GaCuP [P3] by r2SCAN+rVV10 -> magnetic moment per atom 0.0 μ_B/atom
CdSrCs2I6 [P-3m1] by r2SCAN+rVV10 -> magnetic moment per atom 0.0 μ_B/atom
Ti3B [Pnma] by DFT-r2SCAN -> largest local moment 0.33 Bohr magnetons, μ0M 0.00 T, Fermi-level spin polarization magnitude 0.00 %, magnetic energy difference ΔE = E_other − EFM (lowest-energy other order) -4 meV per magnetic atom
Co2Mn3Ge5 [P21/m] by DFT-r2SCAN (remark: the magnetic order is undecided) -> magnetic moment per atom 0.9 μ_B/atom
CrAuF3 [Pmmn] by r2SCAN+U -> magnetic moment per atom 0.0 μ_B/atom
CaSnC2O6 [P-1] by DFT-r2SCAN -> V/N 13 A^3/atom
FeNiAs [P4/nmm] by DFT-r2SCAN -> K0 146 GPa
BaCl2(100) surface [P42/mnm] by r2SCAN+rVV10 -> IP 6.4 eV